DFT results

Calculations on a surface O atom (bonded to H and 2 La; accepting an H bond from O, donating an H bond to O; 0.4 Å below the adsorbate-free surface's top heavy atom) beside the adsorbed product of the step OH* + H2O2 → OOH* + H2O on hydroxylated hexagonal La₂O₃(0001) (10.0 OH/nm²) (coverage 0.83 per nm²) with r²SCAN ΔSCF on r²SCAN+rVV10 geometries (remark: its lab check passed, but had no case like this; one of several forms of this termination; the surface is metastable, as it has a lower form; the substrate's O line converged slowly; the product may have lower forms; a little less sure, as it converged slowly) yield an O 1s core-level shift with respect to the substrate line of 2.34 eV and a final-state term of ΔE_B(O 1s) relative to the substrate peak of 1.32 eV.